First-principles data

According to DFT (r2SCAN), CuIn2PSe2 (I-4m2) (at 2 GPa) has a calculated energy band gap of 0.2 eV.
Measurements on RhAs (B31, Pnma) find a band gap of 0 eV (a metal, no gap). According to hybrid DFT (HSE06), RhAs (P63/mmc) has a calculated energy band gap of 0.0 eV.
Measurements on BiSBr (SbSI type, Pnma) find a band gap of 1.88 eV. According to HSE06+D3(BJ), BiSBr (P3m1) has a calculated energy band gap of 2.3 eV.
At the DD-r2SCANH level, ZrRuBr6 (P31m) (lattice parameters set to ZrRuI6 values) shows a calculated energy band gap of 3.9 eV.
According to r2SCAN0, Mg2Cd4S3Se3 (P3m1) ((0001)-plane biaxial strain: +2%, cell clamped out of plane) has a calculated energy band gap of 2.9 eV.
According to DFT (LDA), CoPdAg2In (P3m1) (+0.8% biaxial strain parallel to (0001)) has a calculated energy band gap of 0.0 eV.
According to TASK, B2PBi (R3m) (lattice parameters set to B2PSb values) (remark: doubtful: the gap is so narrow that the bands may be crossed or inverted) has a calculated energy band gap of 0.1 eV.
At the GW (G0W0@r2SCAN) level, CuNiGe3O8 (Cm) (-2.25% biaxial strain parallel to (100)) (remark: doubtful) shows a calculated energy band gap of 3.7 eV.
At the hybrid DFT (HSE06) level, AuInSe2 (P1) shows a calculated energy band gap of 2.1 eV.
At the DFT (PBEsol) level, Ru2Ni (P-62m) shows a calculated energy band gap of 0.0 eV.
At the DFT (r2SCAN) level, GaAlN2 (P4/nmm) (at 10 gigapascals) shows a calculated energy band gap of 2.9 eV.
According to hybrid DFT (HSE06), Nb2O3 (C2/c) has a calculated energy band gap of 0.0 eV.